## AlCu, (11-20) film, about 8 Å thick ({110} on the underlying cubic axes), with Ag for the outermost Cu
DFT (PBE) results
remark: doubtful
density of states within about 0.2 eV of the Fermi level: 0.462 states/eV per atom

## orthorhombic WTaN2 (space group Pmn21, orthorhombic), (100)-oriented surface, 4.6 Å film
DFT (PBEsol) results
density of states within about 0.2 eV of the Fermi level: 0.331 states/eV per atom

## cubic Ru (space group Fm-3m, cubic), (001)-oriented surface, 15.1 Å film
DFT (PBE) results
density of states within about 0.2 eV of the Fermi level: 1.318 states/eV per atom

## Zr2N2O, (001) film, about 8 Å thick (on the ordered crystal's own axes), with S for the outermost O
DFT (PBEsol) results
density of states within about 0.2 eV of the Fermi level: 0.088 states/eV per atom

## WNi (space group P4/mmm), (110) surface, 11.3 Å film
DFT (PBE) results
remark: doubtful
density of states within about 0.2 eV of the Fermi level: 0.914 states/eV per atom

## tetragonal MgLaSi (space group I41md, tetragonal)
DFT-LDA results
density of states within about 0.2 eV of the Fermi level: 0.832 states/eV per atom

## trigonal TiTa2C3 (space group P-3m1, trigonal), (10-10)-oriented surface, 5.4 Å film
DFT (PBEsol) results
density of states within about 0.2 eV of the Fermi level: 0.619 states/eV per atom

## MoPt2-type Pt2V, (001)-oriented surface, 12.6 Å film
DFT (r2SCAN) results
density of states within about 0.2 eV of the Fermi level: 1.117 states/eV per atom